Simulation summary

## BaCoOsO6 in P312, at 300 K
r2SCAN+U results
size of cubic forces relative to harmonic forces in per cent for classical thermal motion: 15
percentage of the inverse lifetime of heat-carrying phonons due to four-phonon collisions: 8
coherences' conductivity κC as a percentage of total lattice thermal conductivity: 3